- titanium nitride, O-for-N substitution, substitution level 1/16: DFT (PBEsol) cell parameter a 4.210 Å, average distance from the impurity site to the 6 nearest atoms 2.197 Å, relative change in volume per atom 0.315 %
- CdHg4S5 in Imm2: DFT (r2SCAN) cell parameter a 4.195 Å, b lattice parameter 20.95 Å, lattice parameter c 5.921 Å, mass per unit volume 6.860 g/cm3, mean nearest-neighbor separation 2.561 Å, closest atom–atom distance 2.548 Å
- rhombohedral Cd1 Sn1 Te3 in R3m, #160, Sb-for-Sn substitution, 25% Sb doping: DFT (r2SCAN) cell parameter a 4.352 Å, lattice parameter c 28.01 Å, average distance from the impurity site to the 6 nearest atoms 3.089 Å, relative change in volume per atom 0.070 %
- trigonal C2 N3 Nb2 W3 in P3m1, #156: DFT (PBEsol) cell parameter a 2.913 Å, lattice parameter c 14.23 Å